First-principles data

formula; symmetry; functional; remark; ΔHf [eV atom⁻¹]
MoCuNi2; Pmm2; r²SCAN; -; 0.13
Sc4NO3; Pm-3m, cubic; r²SCAN; -; -2.96
HfNb2Al; P4/mmm, tetragonal; PET-OMAD-S (machine-learned potential); -; -0.08
ordered Mg0.5Cd0.25Zn0.25O; Cm, monoclinic; r2SCAN+D3(BJ)-ATM; -; -2.12
CsNaS; P-6m2, hexagonal; r2SCAN+D3(BJ); -; -1.27
Al2PTaO8; Cmmm, orthorhombic; SevenNet-l3i5 (machine-learned potential); -; -2.51
OsGaTl; I4mm, tetragonal; PBEsol; -; 0.43
In2Al2PBi3; R3m, rhombohedral; HSE06; doubtful: it includes the strain energy of another functional's geometry; -0.07